First-principles data

compound, case, functional, remark, result
interstitial N at the RuAl(110)/Ti-terminated TiN(111) interface, "1 solute per 1.64 nm², 13:21 surface unit cell match, twist angle 11.3°, TiN strain 1.7% and -1.2%", GGA-PBEsol, "the same calculation in r2SCAN missed its lab check; an idealized interface, with no sites tried inside the TiN; the conductor would break within itself first", "Rice-Wang change in cleavage work per impurity atom (negative when embrittling), impurity left on the RuAl side of the cleaved interface 0.85 eV"
Cl on the Sc site at the coincidence interface between Al₃Sc(111) and Ta-terminated TaN(0001) in the WC structure, "1 solute per 0.87 nm², 1:4 surface unit cell match, twist angle 0°, TaN strain -1.6% and -1.6%", RPBE, "the same calculation in r2SCAN missed its lab check; an idealized interface, with no sites tried inside the TaN; the conductor would break within itself first", "Rice-Wang change in cleavage work per impurity atom (negative when embrittling), impurity left on the Al₃Sc side of the cleaved interface -2.04 eV"
Ti solute at the Σ5(310)[001] STGB in bcc Mo, 1 solute atom per 0.78 nm², GGA-PBEsol, only its sign in r2SCAN was checked against measurements, "Δ(2γ_int) per solute atom in the Rice-Wang model, solute at its most stable site on either fracture surface (negative = embrittling) -0.47 eV"
P substituted for Mo at the (211) twin boundary of C11b-type MoSi₂, 1 solute atom per 0.85 nm², r2SCAN meta-GGA, not checked against measurements, "Δ(2γ_int) per solute atom in the Rice-Wang model, solute at its most stable site on either fracture surface (negative = embrittling) -2.72 eV; change in work of separation per area, solute in the most favourable surface site on either side of the fracture -0.51 J/m²; E_seg^FS (substitutional in bulk MoSi₂ → lowest-energy site on either fracture surface, negative = bound) -5.26 eV"